Calculations on a lattice vacancy in cubic carbon (Fd-3m) (net spin 1 μB at charge +1 and 0 μB at charge 0) with DD-r2SCAN (remark: the spin is unsure; may be a broken-symmetry spin state) yield a configuration-coordinate difference ΔQ between the q = +1 and q = 0 equilibrium geometries of 0.30 amu^½ Å and a maximum ionic displacement between the +1 and 0 charge states of 0.03 Å.